Simulation summary

* GeSi2 (P3m1): DFT-PBEsol cell volume per atom 21 Å^3/atom
* Sc2InGaO6 (Cm): SevenNet-l3i5 (machine-learned potential) cell volume per atom 13 Å^3/atom
* ordered AlSe0.5S0.5 (#187), biaxial ε_∥ = -3.6%, (0001) plane: DFT (LDA) cell volume per atom 21 Å^3/atom
* AgBiNb2O7 (#119), P = 2.5 GPa: PET-MAD-S 1.6+D3(BJ) (machine-learned potential) cell volume per atom 14 Å^3/atom